Calculated properties

formula	space group	method	remark	energy of formation [eV/atom]	measured
MgTiO3	Pm-3m	MACE-MPA-0 (machine-learned potential)	-	-2.65	MgTiO3 (geikielite, rhombohedral, R-3): formation enthalpy = -1573 kJ/mol (298 K)
Au2In	P63/mmc, no. 194	RPBE	doubtful: it includes the strain energy of another functional's geometry	-0.05	-
Ti3Mo3SiGe2	P-62m, no. 189	r2SCAN meta-GGA	-	-0.55	-
MoPtSe4	P2/m	DFT-LDA	doubtful: it includes the strain energy of another functional's geometry	-0.22	-
Re2CuAl	Pmmm, no. 47	DFT (PBEsol)	-	0.26	-
Fe2Ni3	R-3m, no. 166	DFT (PBEsol)	doubtful	0.03	-
Ge2SbAsS5	P3m1	rev-vdW-DF2	-	-0.31	-
InScO3	R32, no. 155	DFT-LDA	doubtful: it includes the strain energy of another functional's geometry	-2.81	-
MoSnS4	C2/m, no. 12	rev-vdW-DF2	-	-0.55	-
Sr2ZrSnO6	Fm-3m	DFT (PBE)	doubtful: it includes the strain energy of another functional's geometry	-2.74	-
Nb6GaSn	Pm-3, no. 200	MACE-MPA-0 (machine-learned potential)	-	-0.19	-
CoPt3Ge2Si2	P4mm, no. 99	DFT (PBE)	doubtful: it includes the strain energy of another functional's geometry	-0.36	-
LiHNb2O6	R3, no. 146	DFT (PBE)	-	-2.20	-
VBGe2	R3m, no. 160	PET-MAD-S 1.6 (machine-learned potential)	-	0.33	-
SnGe3O4	Pm	DFT (PBE)	doubtful: it includes the strain energy of another functional's geometry	-1.14	-
LiAgO	F-43m	SevenNet-0 (machine-learned potential)	-	-0.66	-
CoVSe4	Cmmm, no. 65	TPSS	doubtful: it includes the strain energy of another functional's geometry	-0.29	-
GaB5N3P3	Amm2	r2SCAN+D3(BJ)	-	-0.12	-
YGa2N3	P-3m1, no. 164	DFT-LDA	-	-0.78	-
MnNbSe4	P-6m2, no. 187	DFT (PBE)	doubtful: it includes the strain energy of another functional's geometry	-0.62	-
AlBNP	Amm2, no. 38	r2SCAN meta-GGA	doubtful: it includes the strain energy of another functional's geometry	-0.21	-
TiSnS4	Imma, no. 74	DFT (PBEsol)	-	-0.98	-
ScNbAs2	P-6m2, no. 187	SevenNet-0+D3(BJ) (machine-learned potential)	-	-0.97	-
HgSbS2	R-3m, no. 166	r2SCAN meta-GGA	doubtful: it includes the strain energy of another functional's geometry	-0.09	-
RhCuAl2	P4/mmm, no. 123	DFT (PBE)	-	-0.63	-
Na4PtO4	I4/m, no. 87	revPBE	doubtful: it includes the strain energy of another functional's geometry	-1.06	-
rock-salt VN	Fm-3m, no. 225	DFT (PBE)	-	-0.99	formation enthalpy = -217.2 kJ/mol (298 K)
hexagonal Ni2In	-	rev-vdW-DF2	doubtful: it includes the strain energy of another functional's geometry	-0.03	-
Hf4Pt3NiGe4	R3m	DFT-LDA	doubtful: it includes the strain energy of another functional's geometry	-0.93	-
BaTi2HfO6	R32, no. 155	SevenNet-l3i5 (machine-learned potential)	-	-2.87	-
ZnSnO3	Cm, no. 8	DFT (PBE)	-	-1.37	-
Sc2BN3	P4/mmm	DFT (PBEsol)	-	-0.80	-